Simulation summary

VMoN2 (space group P-3m1) by PBEsol → DOS within ~0.2 eV of E_F 0.468 states/eV per atom, mean carrier speed at the Fermi energy 4.999 10⁵ m/s